Cr3Ru3P2 (space group Pm), +1% biaxial strain in the (010) plane; GGA-PBEsol; longest Cr–neighbour distance in the first coordination sphere: 2.915 angstrom; strain perpendicular to the (010) plane: -1.020 %
Ba1 O6 Pb1 Sn1 Ti1 (space group #119); SevenNet-l3i5+D3(BJ) (machine-learned potential); mean atomic volume: 13 A^3/atom
Cd3S2Te (space group P3m1), -1% biaxial strain in the (0001) plane; GGA-PBE; strain-induced change in total energy: 1.492 meV/atom; direction-averaged in-plane stress σ_ip (positive for tension): -0.811 GPa
Al1 As2 Ga1 In2 N2 (space group #3); GGA-PBE; min. In–1NN distance: 2.325 angstrom; longest In–neighbour distance in the first coordination sphere: 2.561 angstrom
Rb2SBr3I3 (space group R3m), +3% shear strain between [0001] and [1-100]; GGA-PBEsol (remark: doubtful); hole effective mass (harmonic mean over directions): 0.799 mₑ
O5 Ta2 (space group #59), -0.75% biaxial strain in the (100) plane; GGA-PBE; electron effective mass: 0.42 mₑ
Ba3 O9 Sn1 Ti2 (space group #123); GGA-PBE; mean atomic volume: 14 A^3/atom
Cr1 Mg1 O2 (space group #166); r²SCAN (remark: not the ground state); density of states at the Fermi level: 0.866 states/eV per atom; ⟨v_F⟩: 1.454 10⁵ m/s; spin polarization near E_F: 84.14 %; maximum local spin moment: 3.082 μB
Ca2 Mg1 O6 Zn3 (space group #146); SevenNet-l3i5 (machine-learned potential); enthalpy of formation: -2.1 eV atom⁻¹
Gd1 Ho2 Li3 Pb3 (space group #44); PBE+U; enthalpy of formation: -0.5 eV atom⁻¹
In1 Sn1 (space group #67), at 0.5 GPa; GGA-PBE; lowest zone-center optical phonon frequency (negative if imaginary): 18.06 cm-1
Hf1 O9 Pb3 Zr2 (space group #123), at 10 GPa; PET-OMat-S (machine-learned potential); mean atomic volume: 14 A^3/atom